WBa$_{2}$TeO$_{8}$ [I$\bar{4}$]
functional: revPBE
remark: doubtful: it includes the strain energy of another functional's geometry
formation energy referenced to the I41/a phases of BaWO$_{4}$ and BaTeO$_{4}$: 0.478 meV atom⁻¹